DFT results

wurtzite AlN with Gd on 16.7% of the cation sites, (0001) film at +3% biaxial strain, one quasi-random Al40Gd8N48 cell, uniform polarization reversal through the layered hexagonal structure by DFT-PBEsol => Ps along c (ΔP/2) 104.4 μC/cm2
amorphous 3:1:2 indium-gallium-zinc oxide, O atom (bonded to 1 In and 3 Zn; 3.39 Å from the defect) at interstitial H (charge +1; as a hydroxyl; nearest metals In at 2.5 Å, Zn at 2.5 Å, Zn at 2.5 Å, Ga at 2.7 Å and Ga at 3.0 Å) by LAK on r²SCAN geometries (remark: such values missed their lab check; a learned potential made the glass) => C_Q(¹⁷O) 2.49 MHz
vacancy-compensated Nd-doped Pca2₁ ZrO2, Nd on 6.25% of cation sites and vacancies on 1.56% of O sites, stress-free, Zr30Nd2O63 SQS supercell, one configuration by DFT (r2SCAN) (remark: not checked against measurements; 4f levels left out) => computed band gap Eg (counting any defect levels) 3.80 eV
amorphous InGaZnO4 of low density (5.24 g/cm³), O atom (bonded to 1 In, 2 Ga and 1 Zn; 3.44 Å from the defect) at an O vacancy (charge 0; the missing O was bonded to 2 In and 1 Zn; nearest metals In at 1.6 Å, In at 1.7 Å, Zn at 2.2 Å, Ga at 3.2 Å and Zn at 3.3 Å) by LAK on r²SCAN geometries (remark: such values missed their lab check; a learned potential made the glass) => C_Q(¹⁷O) 3.64 MHz
second intermediate in the aqueous cleavage of the Si-O bond of SiF3-OH by acid hydrolysis with H3O⁺, 3 further explicit waters, etchant at 1 mol/L, associative path; at this point: adduct by B3LYP-D4/C-PCM => Si–O distance to the leaving group 1.873 angstrom
surface dissociation step SiFN(CH3)2* + * → SiN(CH3)2* + F* on Co/Si-terminated CoSi(100) by harmonic transition-state theory on r²SCAN+rVV10//rev-vdW-DF2 (remark: the same calculation in rev-vdW-DF2 missed its lab check on barriers; the slab's lower magnetic state isn't used) => decadic logarithm of the forward rate coefficient in s⁻¹ at 200 °C 3.7, decadic logarithm of the forward rate coefficient in s⁻¹ at 300 °C 5.3, decadic logarithm of the forward rate coefficient in s⁻¹ at 400 °C 6.4, log10(k_rev/s⁻¹) at 300 °C, per site at unit coverages 11.7
third transition state in the aqueous cleavage of the Si-H bond of Si(SiH3)(SnH3)(OH)-H (a cluster model of SiGeSn) by OH⁻, 3 further explicit waters, etchant at 1 mol/L, associative path; at this point: H transfer by B3LYP-D4/C-PCM => Si–H distance to the leaving group 3.342 angstrom, modulus of the imaginary frequency ωi 1059 1/cm
(2×1)-reconstructed Si(100) surface with each dimer capped by one OH and one H and all OH on the same side of the row, cell's unreacted O-H bonds (2, held in place) around the step O-H* + MoO2Cl2 → O-MoO2Cl* + HCl, cell area 1.2 nm² by PBEsol Born charges (remark: not checked against measurements; the product may have lower forms; rough, from few k-points) => total IR absorption intensity of these bonds' stretches in the step's product state (E-field along the surface normal) 26 km/mol
aqueous cleavage of the Si-N bond of Si(NH2)2(OH)-NHSiH3 (a cluster model of silicon nitride) by acetic acid, microsolvated by 3 extra waters, 1 mol/L etchant, associative route by ωB97M-V/C-PCM//B3LYP-D4 (remark: this method missed its lab check) => ΔG of the reactant complex vs. separated reactants (25 °C) 14.2 kJ/mol, Gibbs free energy of the first transition state (Si-O bond formation) relative to the separated reactants at 25 °C 53.7 kJ/mol, relative Gibbs energy of intermediate 1 (adduct, 25 °C, separated reactants = 0) 27.1 kJ/mol, relative Gibbs energy of TS2 (hydrogen transfer, 25 °C, separated reactants as zero) 27.8 kJ/mol, G_rel of intermediate 2 (adduct, 25 °C, reference: reactants at infinite separation) -0.2 kJ/mol, G(INT3, adduct) − G(separated reactants) at 25 °C -27.9 kJ/mol
polar orthorhombic (Pca21) Hf0.5Zr0.5O2 with Gd on 12.5% of the cation sites, Ce on 6.25% of the cation sites and compensating vacancies on 3.12% of the O sites, stress-free, one quasi-random Hf13Zr13Gd4Ce2O62 cell, single domain, axis 1 the long one and 3 along the polarization as counted from fluorite by DFT (r2SCAN) (remark: not checked against measurements; the polar phase is strongly distorted; a more distorted form of the stress-free polar phase is lower; functionals disagree widely) => piezoelectric modulus d33 -3.2 pm/V, substrate-clamped piezoelectric response d33,f along c -1.75 pm/V
OSG (SiCOH) with two methyl groups per three Si atoms (modeled as Si27C18O45H54), reaction Si-O + H2O → Si-OH + H-O of one molecule with one Si-O bond, in the final state, for one site chosen for a low-lying TS (bond length 1.61 Å, attacked Si neighbors: 4 O, leaving O neighbors: 2 Si, Si–O–Si angle: 133°) by r²SCAN+rVV10 (remark: the glass is a bond-switching model) => Bader charge on the attacked Si atom 3.26 e, partial charge (Bader) on the leaving O -1.48 e, Bader charge of the molecule-derived O -1.49 e, Bader charge of the transferred hydrogen 0.66 e
3C-SiC in F-43m, Fe on C's site, neutral, Fe relaxed off the site, like an interstitial beside a vacancy by r²SCAN + T-matrix and Boltzmann transport (remark: this method missed its lab check; may not be converged in the phonon mesh) => defect concentration at which κ_latt(300 K) is 10% below its defect-free value 2.4e+18 cm^-3, defect concentration at which κ_latt(300 K) is 50% below its defect-free value 4.1e+19 cm^-3